Computed values

Compound  Case  Theory  Rh-Al distance (additional bond between the two reactants) [Å]  Rh-Al Mayer bond order (additional bond between the two reactants)  Rh-I distance (additional bond between the two reactants) [Å]  Rh-I Mayer bond order (additional bond between the two reactants)  Cl-Al distance (additional bond between the two reactants) [Å]  Cl-Al Mayer bond order (additional bond between the two reactants)
the product complex of the gas-phase ligand exchange RhCl3 + AlI3 → RhCl2I + AlClI2  singlet  ωB97X-D3(BJ)  2.70  0.13  2.51  1.00  2.17  0.84